Computed values

We ran rev-vdW-DF2//r2SCAN+rVV10 on the reaction O-[C3H9Si]* + MoOF4 → O-MoOF3* + [C3H9Si]F at a full inhibitor layer of (dimethylamino)trimethylsilane (bound by SiMe3(NMe2) + H* → SiC3H9* + C2H7N; 2.8 per nm²) on OH-terminated amorphous SiO2 (4.1 OH nm⁻²) (surface cell area 1.45 nm²) (remark: not checked against measurements; one patch of a glass that a learned potential made; the slab has a lower form) and found that its reaction energy (from the separated reactants to the adsorbed products) is -0.65 eV.

When an In atom (with a share of the trapped electrons; neighbours O at 2.12, 2.23, 2.38 and 2.51 Å; nearest metal Zn at 2.80 Å; 2.46 Å from the defect) at interstitial H (charge -1; as a hydroxyl; nearest metals Ga at 2.4 Å, In at 2.5 Å, Zn at 2.6 Å, In at 2.7 Å and Zn at 2.7 Å) in amorphous InGaZnO4 (cooled at 270 K/ps) is calculated with LAK on r2SCAN geometries (remark: such values missed their lab check, which had only other elements; a learned potential made the glass; it may ionize in a larger cell; metals trap two of the electrons, and in HSE06 such forms are almost never as stable as charge +1; includes a lasting rearrangement of the glass), the quadrupole coupling C_Q of ¹¹⁵In is -340 MHz and the field-gradient asymmetry η is 0.37.

When the gas-phase dissociative ionization e⁻ + IrH(chd) → IrH⁺ + chd + 2 e⁻ (chd: 1,3-cyclohexadiene) is calculated with ωB97M-V//ωB97X-D3(BJ) (remark: not checked against measurements), the thermochemical threshold energy at 0 K is 11.68 eV.

When the gas-phase reaction Ti(OMe)4(C2H4) → Ti(OMe)4 + C2H4 is calculated with r2SCAN-D4//PBE0-D3(BJ) (remark: not checked against measurements; a ligand is only loosely held), the bond dissociation enthalpy at 298 K is 8.9 kJ/mol.

When the product complex of the gas-phase silylation Ru(Me-amd)2(CO)2 + SiH4 → Ru(Me-amd)(SiH3)(CO)2 + HMe-amd (singlet; HMe-amd: N,N'-dimethylacetamidine, Me-amd: N,N'-dimethylacetamidinate) is calculated with ωB97X-D3(BJ), the entropy at 298 K and 1 bar relative to the separated reactants is -161.2 J/(mol K) and the total Hirshfeld charge on the first reactant's atoms is 0.12 e.

When AlH(acac) adsorbed on Ir(111) (acac: acetylacetonate) is calculated with r2SCAN+rVV10//rev-vdW-DF2 (remark: the same calculation in rev-vdW-DF2 missed its lab check), the formation energy (against Al(s), CH4(g), H2O(g) and H2(g)) is 1.07 eV.

When the gas-phase reaction HfBr4 + H2O → HfBr3(OH) + HBr is calculated with ωB97M(2)//PBE0-D3(BJ) (remark: not checked against measurements), the reaction enthalpy at 298 K is 13.6 kJ/mol.

We ran ωB97M-V//ωB97X-D3(BJ) on the gas-phase dissociation WOF4(AsH3)⁺ → WOF3(AsH3) + F⁺ (remark: not checked against measurements) and found that its dissociation energy at 0 K is 12.78 eV.

We ran rev-vdW-DF2//r2SCAN+rVV10 on an inhibitor layer of ethanol (bound by EtOH → C2H5O* + H*) on bare (001) face of TiSi2 in the C54 structure (Strukturbericht notation) (surface cell area 1.57 nm²) (remark: r2SCAN+rVV10 missed its lab check on layers' densities and losses; the slab has a lower form) and found that its reaction energy per added molecule (from 3.8 to 4.5 per nm²) is -1.34 eV, its reaction energy per added molecule (from 4.5 to 5.1 per nm²) is -0.96 eV and its reaction energy per added molecule (from 5.1 to 5.7 per nm²) is -0.51 eV.

When the gas-phase dissociation n-C5H12 → CH3CHCH2CH2CH3 + H (parent molecule: pentane) is calculated with ωB97M-V//ωB97X-D3(BJ) (remark: not checked against measurements), the bond dissociation energy at 0 K is 4.16 eV.

We ran r2SCAN+rVV10 on HfO2 (amorphous, initially bare) after O → S substitution at 0.8 nm⁻² (1.20 nm² supercell) (remark: one patch of a glass that a learned potential made) and found that its mean Bader charge (added S bonded to 3 Hf) is -1.23 e and its mean S-Hf bond length (added S bonded to 3 Hf) is 2.637 Å.

We ran CCSD(T)//ωB97X-D3(BJ) on Cl⁻ formation via the gas-phase ion-pair process GaCl + e → Cl⁻ + Ga⁺ + e (remark: not checked against measurements) and found that its thermochemical threshold energy at 0 K is 7.16 eV.

We ran HSE06 hybrid DFT on Mo incorporated on the C sublattice in 4H-carborundum (space group #186) (at the 2b Wyckoff position with 4 Si nearest neighbours, average distance 1.88 Å) and found that its distance from the Mo atom to its nearest neighbour, C (charge +3) is 2.16 Å, its displacement of the Mo atom from the lattice site (charge +3) is 1.64 Å, its distance from the Mo atom to its nearest neighbour, Si (charge +2) is 2.19 Å, its displacement of the Mo atom from the lattice site (charge +2) is 1.57 Å, its distance from the Mo atom to its nearest neighbour, Si (charge +1) is 2.20 Å and its displacement of the Mo atom from the lattice site (charge +1) is 1.24 Å.

We ran CCSD(T)//ωB97X-D3(BJ) on electron ionization of gaseous Mo(NH2)4 with neutral loss of Mo(NH2)3 to leave NH2⁺ and 2 free electrons (remark: not checked against measurements) and found that its thermochemical threshold energy at 0 K is 14.13 eV.

We ran binary-encounter-Bethe (BEB) theory on Hartree-Fock orbitals with an ωB97M-V threshold on gaseous Si(NMe2) (name: (dimethylamido)silicon) (remark: not checked against measurements) and found that its peak total electron-impact ionization cross section is 11.6 Å² and its electron energy at the peak of the ionization cross section is 65 eV.

We ran RPBE on substitutional S on the Rh site at the Σ3 (111)[1-10] symmetric tilt grain boundary of CsCl-type RhAl (one solute per 0.61 nm² of boundary area) (remark: not checked against measurements; the solute relaxes over 1 Å off that site) and found that its segregation energy from a substitutional site in bulk RhAl (negative if bound) (most stable site) is -1.55 eV.